Relaxed structures from a DFT study of these cases:
- C on Si's site with added H near the interface of SiO2 on the polar faces of 4H-SiC
- C on Si's site near the interface of SiO2 on the polar faces of 4H-SiC

They can include metastable forms and reference structures, such as a clean host or a free molecule. Learned potentials proposed many of the starting structures, and made any amorphous part.

A periodic cell (C92H9O63Si119, charge -1), relaxed in HSE06:
283
Lattice="11.0972 0 0 -0.4268 11.089 0 -0.8096 0.6209 25.9901" pbc="T T T"
C 4.03 4.634 0.534
C 0.914 5.278 0.644
C 4.913 1.615 0.675
C 6.129 6.863 0.741
C 3.139 7.606 0.657
C 8.247 9.036 0.735
C 10.823 0.116 0.792
C 7.916 1.048 0.771
C 1.861 2.377 0.78
C 9.961 3.051 0.799
C 9.146 6.069 0.817
C 0.158 8.285 0.828
C 2.294 10.552 0.782
C 6.963 3.919 0.882
C 5.27 9.765 0.872
Si 2.657 5.821 1.163
Si 3.605 2.899 1.256
Si 7 10.321 1.314
Si 1.439 0.66 1.402
Si 6.556 2.186 1.402
Si 0.569 3.581 1.388
Si 8.696 4.328 1.425
Si 5.662 5.178 1.409
Si -0.246 6.564 1.439
Si 7.829 7.324 1.382
Si 4.837 8.017 1.44
Si 1.877 8.802 1.369
Si 9.963 9.498 1.403
Si 4.011 11.022 1.396
Si 9.597 1.367 1.518
C 2.42 5.743 2.962
C 3.608 2.9 3.175
C 1.901 8.785 3.247
C 7.02 10.329 3.223
C 1.459 0.66 3.278
C 6.553 2.193 3.281
C 0.554 3.559 3.266
C 8.716 4.362 3.29
C 5.69 5.284 3.342
C -0.298 6.58 3.296
C 7.873 7.345 3.259
C 9.993 9.53 3.28
C 4.029 10.995 3.273
C 9.569 1.382 3.351
C 4.93 7.93 3.356
H 3.834 6.175 3.646
Si 2.277 4.13 3.761
Si 1.457 7.024 3.792
Si 6.153 0.445 3.884
Si 3.183 1.171 3.865
Si 0.181 1.877 3.926
Si 8.278 2.644 3.907
Si 5.27 3.471 3.883
Si 10.43 4.841 3.89
Si 7.451 5.626 3.887
Si 9.564 7.815 3.898
Si 6.604 8.583 3.869
Si 3.617 9.229 3.9
Si 0.624 10.015 3.887
Si 8.716 10.754 3.914
C 4.823 6.462 4.028
C 4.593 6.389 5.623
C 2.36 4.135 5.696
C 1.514 7.073 5.711
C 6.179 0.427 5.774
C 3.196 1.179 5.768
C 0.212 1.901 5.801
C 8.306 2.642 5.788
C 5.324 3.403 5.773
C 10.463 4.853 5.773
C 7.491 5.61 5.774
C 9.607 7.819 5.782
C 6.633 8.593 5.763
C 3.626 9.301 5.786
C 0.638 10.033 5.782
C 8.741 10.768 5.795
Si 2.83 5.864 6.276
Si 1.495 0.673 6.4
Si 9.594 1.407 6.39
Si 6.593 2.152 6.383
Si 3.619 2.91 6.374
Si 0.668 3.641 6.362
Si 8.758 4.37 6.379
Si 5.777 5.136 6.36
Si -0.185 6.583 6.354
Si 7.895 7.343 6.377
Si 4.934 8.082 6.372
Si 1.923 8.789 6.376
Si 10.029 9.54 6.401
Si 7.037 10.297 6.408
Si 4.046 11.03 6.393
C 0.672 3.638 8.248
C 5.754 5.128 8.246
C 2.808 5.858 8.223
C -0.184 6.591 8.238
C 1.498 0.679 8.294
C 9.597 1.403 8.265
C 6.599 2.138 8.268
C 3.631 2.897 8.281
C 8.757 4.366 8.259
C 7.889 7.346 8.252
C 4.916 8.075 8.27
C 1.927 8.801 8.274
C 10.033 9.546 8.289
C 7.036 10.296 8.3
C 4.053 11.031 8.293
Si 10.069 3.118 8.845
Si 7.015 3.87 8.833
Si 9.193 6.125 8.821
Si 7.895 0.933 8.919
Si 4.899 1.664 8.934
Si 1.932 2.412 8.916
Si 4.059 4.623 8.896
Si 1.095 5.36 8.874
Si 6.19 6.844 8.89
Si 3.216 7.572 8.895
Si 0.221 8.309 8.893
Si 8.319 9.06 8.906
Si 5.33 9.796 8.921
Si 2.35 10.528 8.908
Si -0.643 11.277 8.906
C 10.078 3.103 10.708
C 7.005 3.858 10.685
C 9.188 6.13 10.671
C 7.899 0.935 10.83
C 1.93 2.418 10.825
C 4.06 4.619 10.812
C 1.083 5.353 10.799
C 6.189 6.84 10.787
C 3.216 7.575 10.81
C 0.215 8.304 10.787
C 8.317 9.056 10.801
C 5.33 9.794 10.828
C 2.347 10.532 10.801
C -0.647 11.284 10.8
C 4.899 1.66 10.867
Si 8.756 4.363 11.084
Si 1.493 0.684 11.401
Si 9.61 1.436 11.45
Si 6.625 2.175 11.446
Si 0.629 3.633 11.443
Si 5.792 5.102 11.38
Si 2.789 5.852 11.44
Si -0.23 6.568 11.382
Si 7.906 7.308 11.382
Si 1.919 8.806 11.407
Si 10.036 9.551 11.39
Si 7.041 10.291 11.438
Si 3.621 2.912 11.49
Si 4.922 8.069 11.456
Si 4.041 11.008 11.475
C 8.759 4.344 12.809
C 1.496 0.685 13.261
C 5.837 5.088 13.264
C 2.805 5.865 13.349
C -0.262 6.536 13.286
C 7.923 7.275 13.278
C 1.899 8.802 13.285
C 10.037 9.564 13.26
C 7.039 10.288 13.329
C 9.603 1.459 13.429
C 6.64 2.185 13.381
C 0.585 3.634 13.402
C 4.938 8.062 13.402
C 4.037 10.988 13.401
C 3.601 2.93 13.457
Si 10.215 4.799 13.834
Si 7.659 5.442 13.783
Si 9.619 7.818 13.835
Si 8.376 2.888 13.868
Si 4.574 6.304 13.913
Si 1.442 7.077 13.882
Si 0.639 10.052 13.875
Si 8.75 10.78 13.925
Si 6.187 0.437 13.962
Si 3.179 1.155 13.957
Si 0.244 1.881 13.986
Si 5.367 3.422 13.954
Si 2.265 4.205 14.033
Si 6.685 8.531 13.952
Si 3.574 9.221 14.027
C 8.742 4.414 15.126
H 1.283 7.148 15.33
O 4.806 6.166 15.545
O 9.563 7.944 15.467
O 0.689 10.218 15.521
O 6.072 0.452 15.58
O 2.966 1.035 15.589
O 0.442 1.662 15.65
O 5.526 3.634 15.586
O 7.013 8.561 15.584
O 3.339 8.944 15.647
O 8.757 10.512 15.556
O 2.006 4.491 15.652
Si 8.509 9 16.115
Si 1.543 0.547 16.212
H 8.725 4.455 16.211
Si 5.195 4.918 16.511
Si 6.218 0.753 17.144
H 10.394 1.758 17.09
Si 2.409 5.138 17.089
O 2.451 6.753 17.084
Si 3.081 8.25 17.104
O 7.446 1.778 17.333
O 3.889 4.575 17.397
O 4.883 1.459 17.746
O 6.276 5.279 17.65
O 8.767 8.935 17.683
O 4.535 8.191 17.793
O 1.228 11.489 17.815
O 10.011 1.537 17.948
O 6.067 10.408 17.857
O 2.081 9.096 18.056
O 1.52 4.598 18.327
Si 8.604 2.149 18.394
O 8.714 3.771 18.519
Si 5.58 9.073 18.635
O 8.948 6.47 18.708
Si 8.396 7.981 18.928
Si 1.48 10.317 18.935
O 6.785 8.074 19.031
Si 4.55 2.217 19.145
Si 5.877 5.035 19.242
O 2.994 2.62 19.283
O 5.487 3.482 19.406
Si 8.694 5.066 19.491
Si 1.886 3.724 19.659
H 4.825 5.93 19.714
O 0.076 10.015 19.665
O 8.17 1.448 19.785
O 4.87 9.559 19.985
O 7.216 5.229 20.13
O 0.528 3.013 20.177
O 2.519 10.656 20.15
O 4.957 1.163 20.287
O 9.057 8.584 20.253
O 9.78 4.841 20.655
Si 4.063 10.763 20.674
Si -1.001 9.676 20.824
O 2.422 4.666 20.889
Si 8.668 1.148 21.289
Si -0.513 3.584 21.294
O 9.241 10.96 21.307
O 9.547 2.441 21.726
O 1.017 6.672 21.8
O -0.245 8.996 22.08
O 7.344 0.923 22.211
Si 1.644 5.232 22.208
O 4.525 10.669 22.22
O 0.412 4.186 22.494
Si 0.153 7.612 22.799
Si 5.612 11.53 23.081
O 9.894 6.796 23.206
O 2.525 5.478 23.535
O 5.191 1.577 23.815
O 8.717 4.447 24.101
O 1.101 7.893 24.083
O 9.666 2.024 24.345
O 4.11 3.696 24.266
O 5.054 5.998 24.345
O 3.893 8.178 24.301
O 6.622 8.27 24.324
O 2.32 10.098 24.349
O 6.143 10.677 24.33
O 2.62 1.568 24.391
O 8.683 10.375 24.375
O -0.033 11.289 24.361
Si 9.484 5.863 24.464
Si 3.668 5.168 24.659
Si 4.069 2.196 24.78
Si 2.4 8.551 24.811
Si 5.275 7.518 24.871
Si 7.281 9.683 24.878
Si 1.471 11.321 24.935
Si 9.595 11.638 24.926
Si 8.714 3.126 25.076
O -0.211 5.603 25.246
O 7.357 2.166 25.38
O 8.468 6.748 25.367
H 0.979 3.005 25.676
H -0.665 8.87 25.724
H 6.14 4.574 25.777
H 4.42 10.333 25.77
